Calculated properties

r²SCAN gives the (011) surface of Fe5GeSi2 (Cmcm) an electron work function of 4.50 eV.
HSE06 predicts that monoclinic potassium lithium gadolinium fluoride KLiGdF5 (P21/c, monoclinic) has a theoretical Eg^dir of 9.28 eV.
r²SCAN gives monoclinic Cr2B2P (C2/m, monoclinic) a ΔEf of -0.21 eV/atom.
r²SCAN gives triclinic lanthanum aluminum titanium oxide La5Al3Ti3O18 (P-1, triclinic) a cell volume per atom of 11.7 Å3/atom.